DFT results

amorphous oxide with a metal composition of In:Ga:Zn = 4:1:1, O atom (bonded to 3 In and 1 Zn at 2.06 to 2.48 Å), quenched sample no. 4, free of defects by LAK on r2SCAN geometries (remark: such values missed their lab check; a learned potential made the glass) -> ¹⁷O quadrupole coupling C_Q (eQV_zz/h) 3.86 MHz
a-InGaZnO4, O atom (bonded to 1 In, 2 Ga and 1 Zn; 3.53 Å from the defect) at an O vacancy holding one H (charge +1; as H on metal; the missing O was bonded to 1 In, 1 Ga and 1 Zn; nearest metals Ga at 1.7 Å, Zn at 2.1 Å, In at 2.3 Å, Zn at 2.8 Å and Zn at 3.0 Å) by LAK on r2SCAN geometries (remark: such values missed their lab check; a learned potential made the glass) -> ¹⁷O quadrupole coupling C_Q (eQV_zz/h) -3.25 MHz
amorphous Ga2O3, O atom (bonded to 3 Ga; 2.66 Å from the defect) (the lower in coupling of 2 such) at an O vacancy holding one H (charge +1; as H on metal; the missing O was bonded to 3 Ga; nearest metals Ga at 1.7 Å, Ga at 1.9 Å, Ga at 2.5 Å, Ga at 3.1 Å and Ga at 3.5 Å) by DFT-r2SCAN (remark: such values missed their lab check; a learned potential made the glass) -> ¹⁷O quadrupole coupling C_Q (eQV_zz/h) 3.58 MHz, electric field gradient asymmetry parameter 0.52
amorphous oxide with a metal composition of In:Ga:Zn = 5:1:6, O atom (bonded to 2 In, 1 Ga and 1 Zn at 1.89 to 2.28 Å), quenched sample no. 3, free of defects by HSE06 on r2SCAN geometries (remark: such values missed their lab check; a learned potential made the glass) -> ¹⁷O quadrupole coupling C_Q (eQV_zz/h) 3.11 MHz